First-principles data

Q: What does ωB97M(2) with measured sublimation enthalpies give for the reaction Pt(MeCp)(CH3)3(g) + 41/2 O3(g) → Pt(s) + 9 CO2(g) + 11/2 H2(g) + 41/2 O2(g) + 5/2 H2O(g) (remark: the same calculation in ωB97M-V missed its lab check)?
A: The enthalpy change of the reaction at 298 K is -81.92 eV.

Q: What does r2SCAN ΔSCF on r2SCAN+rVV10 geometries give for a C atom (in C13H17HfO; bonded to 3 H and C; 4.8 Å above the adsorbate-free surface's top heavy atom) of reacted Hf(MeCp)2Me(OMe) (split into C13H17HfO (on Mo and O) and CH3 (on Mo)) on Mo(110), with half a layer of O in threefold hollows (2×1) (coverage 0.55 per nm²) (remark: its lab check passed, but had no case like this; other products may be lower; the hole is probably overscreened in this small cell; a charge-transfer final state, so the main line may lie higher)?
A: The binding energy of the C 1s photoemission line (zero at the Fermi level, calibrated using one measured line) is 285.96 eV.

Q: What does harmonic transition-state theory on RPBE//rev-vdW-DF2 give for the reaction Pt(CH3)3(Cp)* + H* → Pt(CH3)3* + CpH* on Si-terminated PtSi(011) (axes b < a < c) precovered with 2.5 H per nm² (1.58 nm² cell) (remark: the path may rise further; only an estimate, as no saddle converged; may be too fast, as any rise to the separated fragments isn't counted)?
A: The log10 of the forward rate constant in s⁻¹ at 200 °C, per site at unit coverages is -1.2, the log10 of the forward rate constant in s⁻¹ at 300 °C, per site at unit coverages is 1.2 and the log10 of the forward rate constant in s⁻¹ at 400 °C, per site at unit coverages is 2.8.

Q: What does r²SCAN give for interstitial H near the pseudomorphic Al$_{0.5}$Ga$_{0.5}$N/GaN(0001) interface (5.3 Å into the GaN from interface 1, the Ga face, (0001), of GaN against Al0.5Ga0.5N, bonded to 1 N at charge +1, bonded to 3 Ga at charge -1, Fermi level at the VBM of GaN, against H2 molecules) (remark: one site in one model; not checked against measurements)?
A: The formation energy of the defect with charge q = -1 is 4.43 eV.

Task: estimate the DD-RSH-CAM result for an As interstitial defect ($\mathrm{As_{i}}$) in ordered Ga$_{0.75}$Al$_{0.25}$P (No. 215) (atomically ordered alloy) (remark: a lower state may be missing; a further charge may be stable; this method missed its lab check).
Answer: minimum stable charge q$_{min}$ -1 e

Task: estimate the LC-ωPBE-D3(BJ)/SMD//B3LYP-D4 result for the aqueous cleavage of the Si-O bond of Si(NH2)2(OH)-OSiH3 (a cluster model of silicon oxynitride) by H3PO4 with H3O⁺ (3 further explicit waters, etchant at 1 mol/L, its parts already together, associative path) (remark: this method missed its lab check; in ωB97M-V/SMD it lies below a neighboring minimum, so is no barrier from that side).
Answer: ΔG$_{TS4}$ relative to the sum of the isolated reactants (H transfer, T = 25 °C) -37.4 kJ/mol, G(TS6) − G(separated reactants), H transfer, 25 °C -88.5 kJ/mol and relative free energy of the H-transfer TS7 with respect to the isolated reactants at 25 °C -73.3 kJ/mol

Q: What does r²SCAN give for Fe substituting for Rh at the (110) antiphase boundary in RhAl (No. 221) (fault vector 1/2[1$\bar{1}$1], slid laterally off the ideal configuration) (remark: not checked against measurements; the guest's magnetic state differs between sites)?
A: The E$_{seg}$ at the site nearest the fault plane, negative for binding is 0.059 eV.

Q: What does HSE06 give for O-vacancy defect near the interface of an amorphous ZrO$_2$ film on amorphous Al$_2$O$_3$ (0.1 Å deep in the a-Al$_2$O$_3$ layer measured from interface 1, bonded to 2 Al and 1 Zr) (remark: one site in one model; a metastable level; the glass itself may hold the carrier; includes a wider rearrangement of the stack; not converged with the cell's size; a lower structure may be missing; this method missed its lab check; includes rebonding)?
A: The unrelaxed trap level (+1 → +2, initial-state geometry) above the valence band top of amorphous ZrO$_2$ is 2.49 eV, the lattice relaxation energy following the vertical +1 → +2 transition is 2.23 eV and the mass-weighted atomic displacement on charge capture or emission, ΔQ (+2/+1) is 19.5 amu^½ Å.

Task: estimate the PBEsol ΔSCF on r2SCAN+rVV10 geometries result for a surface Co atom (bonded to 9 Co, and to C of the adsorbate; 0.1 Å above the adsorbate-free surface's top heavy atom; one of 3 alike) beside reacted AlHMe2 (split into CH3Al (on Co), H (on Co) and CH3 (on Co)) on clean Co(0001) (adsorbed at a surface density of 1.19 × 10¹⁴ per cm²) (remark: its lab check passed, but had no case like this; other products may be lower; about the mean of a spin-split line).
Answer: Co 2p3/2 binding energy shift relative to the substrate peak -0.12 eV

Task: estimate the HSE06 result for a Si vacancy near the interface of pseudomorphic Si$_{0.75}$Ge$_{0.25}$ on Si(001) (depth in Si = 3.4 Å, relative to interface 1) (remark: one site in one model; one charge is only metastable; this method missed its lab check).
Answer: (+2/+1) charge transition level above the VBM of Si$_{0.75}$Ge$_{0.25}$ -0.16 eV

Task: estimate the r2SCAN-D4//ωB97X-D3(BJ) result for the gas-phase dissociative ionization e⁻ + Co(MeCp)(chd) → Co(MeCp)⁺ + chd + 2 e⁻ (chd: 1,3-cyclohexadiene) (remark: not checked against measurements; the double hybrid and the other functionals disagree).
Answer: thermochemical reaction threshold ΔE(0 K) 9.84 eV

Q: What does r2SCAN+rVV10 give for the pristine monoclinic WO$_3$(001) slab after swapping 5.5 O atoms per nm² for 2 Cl atoms each (in-plane supercell area: 1.08 nm2) (remark: a rebuilt layer, which a real surface needn't reach)?
A: The vacuum potential energy step change from the unmodified surface, relative to the deep-slab potential is 0.17 eV.

Q: What does HSE06 give for In substituting for Pb ($\mathrm{In_{Pb}}$) in rock-salt PbSe?
A: The distance between In and its nearest neighbor Se in the +1 charge state is 2.76 Å and the indium displacement from the lattice site in the +1 charge state is 0.02 Å.

Q: What does LAK on r2SCAN geometries give for an In atom (bonded to 5 O; to 6 O without the defect; 2.52 Å from the defect) at an O vacancy (charge +2; the missing O was bonded to 2 In and 1 Ga; nearest metals In at 2.5 Å, Ga at 2.6 Å, In at 2.6 Å, In at 3.2 Å and In at 3.5 Å) in amorphous phase of In-Ga-Zn-O with 4:1:1 cation stoichiometry (remark: such values missed their lab check, which had only other elements; a learned potential made the glass)?
A: The ¹¹⁵In C_Q is 326 MHz.

Task: estimate the ωB97X-D3(BJ) result for the gas-phase protolysis Nb((CH3)3CN)(N(CH3)2)3 + (CH3)2NNH2 → Nb(CH3N(CH3)NH)((CH3)3CN)(N(CH3)2)2 + HN(CH3)2.
Answer: r_Nb–N (new bond in product 1) 2.00 Å, BO_Mayer(Nb–N) of the new bond in product 1 0.88, Hirshfeld atomic charge of niobium in product 1 0.76 e, new H–N bond length in the second product 1.01 Å and BO_Mayer(H–N) of the new bond in product 2 0.98

Q: What does DD-r2SCAN + one-dimensional multiphonon theory with HSE06 coupling give for the Mg–C complex ($\mathrm{Mg_{Si}}$–$\mathrm{C_{Si}}$) in 4H-SiC (No. 186) (at the h site of Si and the k site of Si, spin moment 3 μB in charge state +1 and 2 μB in charge state 0) (remark: the spin is unsure; the carrier changes its orbital on the way; such values missed their lab check badly, and real capture can be far faster)?
A: The direct multiphonon hole capture cross-section at 300 K, charge state 0 is 2.5e-15 cm².

Task: estimate the r2SCAN+rVV10 with HSE06 band edges result for Ru substituting for Al ($\mathrm{Ru_{Al}}$) in ordered AlSb$_{0.5}$As$_{0.5}$ (No. 115) (ordered alloy, under the most favorable growth conditions for the defect, Δμ_Ru = -1.3 eV and Δμ_Al = -0.48 eV relative to the elemental phases) (remark: the defect may not keep this charge in a larger cell; not checked against measurements).
Answer: formation energy at the VBM for charge state +2 3.29 eV

Task: estimate the LAK on r2SCAN geometries result for an O atom (bonded to 3 Ga at 1.83 to 1.98 Å) (the higher in coupling of 2 such) in amorphous Ga-Zn oxide (Ga:Zn = 5:1) (defect-free, quenched sample 7) (remark: such values missed their lab check; a learned potential made the glass).
Answer: ¹⁷O QCC (C_Q) 4.91 MHz

Q: What does PBEsol on r2SCAN geometries give for an extra Ni atom in amorphous Y2Si2O7 (charge -1, Fermi level at mid-gap, mean over cells' lowest sites) (remark: not checked against measurements; a learned potential made the glass)?
A: The solution energy with bulk nickel as the reference state is 3.06 eV and the solution energy referenced to the isolated Ni atom is -2.40 eV.

Task: estimate the LAK with a full core hole on r2SCAN geometries result for an O atom (neighbours Zn at 2.01 Å (which has 3 O), In at 2.05 Å (6 O), Zn at 2.09 Å (4 O), In at 2.18 Å (6 O); 2.76 Å from the defect) at an O vacancy (charge 0; the missing O was bonded to 1 In and 2 Zn; nearest metals Zn at 1.6 Å, Zn at 1.6 Å, In at 1.8 Å, In at 3.1 Å and In at 3.6 Å) in a-In-Zn-O (cation ratio In:Zn = 5:1) (broadening of 1 eV, energy axis shifted so the ZnO peak matches experiment) (remark: such values missed their lab check; a learned potential made the glass).
Answer: O K-edge onset energy (σ = 0.25 Mb) 531.64 eV, center of mass of the O K-edge XAS spectrum between 528 and 548 eV 538.45 eV, location of the 1st of 2 maxima in the O K-edge absorption cross-section 533.2 eV and energy of the 2nd of 2 maxima in the oxygen K-edge X-ray absorption spectrum 538.1 eV

Task: estimate the r2SCAN+rVV10//rev-vdW-DF2 result for the cleavage of CNH* into CN* and H* on the Al/Cu-terminated (101) surface of θ-phase CuAl$_2$ (remark: the same calculation in rev-vdW-DF2 missed its lab check; a much lower path may exist).
Answer: E$_{TS}$ − E$_{IS}$, with the adsorbed reactant as initial state 1.14 eV

Task: estimate the r²SCAN result for the O–H complex ($\mathrm{O_{i}}$–$\mathrm{H_{i}}$) in cubic Y$_2$O$_3$ (charge +1, C1 symmetry, atom: the defect's H, with 1 O and 3 Y as neighbours) (remark: the structure may be metastable in r2SCAN).
Answer: d(H···O) to the closest acceptor that O–H points towards 1.91 Å, D···A distance (O–H···O, nearest acceptor faced by the bond) 2.75 Å and angle at H between the donor O and the nearest acceptor (O) that the O-H group faces 141 °

Q: What does r2SCAN ΔSCF on r2SCAN+rVV10 geometries give for an Al atom (in C2H6Al; bonded to 2 C, and to 2 O of the surface) of the adsorbed product of the step O-H* + AlMe3 → O-AlMe2* + CH4 on hydroxylated α-Al$_2$O$_3$(0001) surface with 15.3 bridging OH groups per nm² (adsorbed at a surface density of 0.73 × 10¹⁴ per cm²) (remark: not checked against measurements; the product may have lower forms)?
A: The core-level shift (CLS) of Al 2p3/2 relative to aluminum coordinated to 3 C in the free AlMe3 molecule is -2.07 eV and the initial-state effect on the Al 2p3/2 CLBE shift, referenced to Al bonded to 3 C in AlMe3 vapor is -1.06 eV.

Task: estimate the r2SCAN ΔSCF on r2SCAN+rVV10 geometries result for a C atom (bonded to 2 H, C and Ga; C-C 1.53 Å, C-Ga 1.98 Å; one of 2 alike) of intact adsorbed GaEt3 on bare Ge(100), with buckled dimers (p(2×2)) (coverage 0.78 per nm²) (remark: its lab check passed, but had no case like this; at best metastable, as a reacted form is lower).
Answer: BE(C 1s) relative to E$_{vac}$ of the surface prior to adsorption (single-line experimental calibration) 288.09 eV

Task: estimate the r2SCAN with semicore states result for an O atom (bonded to 3 In at 2.10 to 2.11 Å) in amorphous In-Ga oxide (In:Ga = 1:2) (defect-free, quenched sample 6) (remark: such values missed their lab check; a learned potential made the glass).
Answer: ¹⁷O QCC (C_Q) 2.99 MHz

Task: estimate the rev-vdW-DF2 result for the band of the symmetric Si-C stretch of CH3 bonded to Si (mixed with the symmetric Si-O stretch of O bonded to two Si; one mode per cell) at the reacting site before the step O-SiMe3* + BCl3 → O-BCl2* + SiMe3Cl (earlier: SiMe3(NMe2) binds at O-H and loses NMe2 as HNMe2) on SiO$_2$(101) (α-cristobalite, 4.9 single silanols/nm²) (slab model with a cell area of 1.6 nm²).
Answer: average length of the stretching bonds 1.871 Å

Task: estimate the RPBE//rev-vdW-DF2 result for transfer of the cyclo-CH$_2$CHCHCHCHCH ligand from the Ir adatom of Ir(cyclo-CH$_2$CHCHCHCHCH)* to the Ir(100) surface (remark: an earlier saddle may be higher).
Answer: E$_{TS}$ − E$_{IS}$, with the adsorbed reactant as initial state 1.45 eV

Q: What does r²SCAN give for the Si–Mg complex ($\mathrm{Si_{In}}$–$\mathrm{Mg_{In}}$) in cubic InP (No. 216) (q = 0) (remark: such values missed their lab check, which had only other elements; one k-point can split like atoms by about 0.3 eV)?
A: The initial-state P 2p core-level shift ΔE$_B$ with respect to the perfect crystal for the atom at 1.3 Å from the defect centre is 0.02 eV, the initial-state P 2p core-level binding-energy shift relative to the perfect crystal, averaged over 2 atoms 3.1 Å from the defect center is 0.42 eV, the initial-state P 2p core-level binding-energy shift relative to the perfect crystal, averaged over 2 atoms 3.3 Å from the defect center is -0.49 eV, the initial-state In 3d core-level binding-energy shift relative to the perfect crystal, averaged over 4 atoms 3.5 Å from the defect center is 0.09 eV, the initial-state P 2p core-level shift ΔE$_B$ with respect to the perfect crystal for the atom at 4.2 Å from the defect centre is 0.46 eV and the initial-state P 2p core-level shift ΔE$_B$ with respect to the perfect crystal for the atom at 4.4 Å from the defect centre is -0.48 eV.

Task: estimate the HSE06 ΔSCF on r2SCAN+rVV10 geometries result for a surface Hf atom (bonded to 3 O and 3 F, and to N of the adsorbate; 2.6 Å below the adsorbate-free surface's top heavy atom) beside intact adsorbed HfCp(NMe2)3 on a-HfO$_2$ (6.7 F/nm²) (adsorbed at a surface density of 0.84 × 10¹⁴ per cm²) (remark: its lab check passed, but had no case like this; one small patch, and a learned potential made the glass; the surface is metastable, as it has a lower form; less sure for a transition metal in a compound).
Answer: Hf 4f7/2 binding energy shift relative to the substrate peak 0.71 eV

Q: What does r2SCAN+rVV10 give for zinc blende Zn0.67Mg0.33O with Na on 8.33% of the cation sites and compensating vacancies on 4.17% of the O sites (stress-free, one quasi-random Zn28Mg16Na4O46 cell) (remark: not checked against measurements)?
A: The ΔE relative to wurtzite is 41.3 meV per formula unit.

Task: estimate the HSE06 ΔSCF on r2SCAN+rVV10 geometries result for a C atom (bonded to H, 2 C and Hf; one of 5 alike) of intact adsorbed HfCp(NMe2)3 on adsorbate-free (100) surface of Si$_{0.5}$Ge$_{0.5}$ with p(2×2)-ordered tilted dimers (adsorbed at a surface density of 0.82 × 10¹⁴ per cm²) (remark: its lab check passed, but had no case like this; one random arrangement of the alloy; partly dissociated, with a bond stretched by over 18%; at best metastable, as a reacted form is lower).
Answer: BE(C 1s) relative to E$_{vac}$ of the surface prior to adsorption (single-line experimental calibration) 289.88 eV

Q: What does HSE06 give for the Y–Ti complex ($\mathrm{Y_{Zr}}$–$\mathrm{Ti_{Zr}}$) in monoclinic ZrO$_2$ (No. 14) (energetically preferred configuration in each charge state) (remark: the pair may not be bound; the supercell may bias an open shell's anisotropy; not checked against measurements)?
A: The change in defect formation energy at -1.5% volumetric strain under hydrostatic deformation, charge state -2, Fermi level at the VBM is 108 meV, the change in defect formation energy at +1.5% volumetric strain under hydrostatic deformation, charge state -2, Fermi level at the VBM is -78 meV, the formation enthalpy change of the defect in charge state -2 with -2% equibiaxial strain in the (001) plane, Fermi energy at the valence-band edge is 332 meV, the formation enthalpy change of the defect in charge state -2 with +2% equibiaxial strain in the (001) plane, Fermi energy at the valence-band edge is -242 meV, the formation energy change ΔE$_{form}$ at the VBM for defect charge -2 (uniaxial stress ∥ [100], -1% strain) is 95 meV and the formation energy change ΔE$_{form}$ at the VBM for defect charge -2 (uniaxial stress ∥ [100], +1% strain) is -94 meV.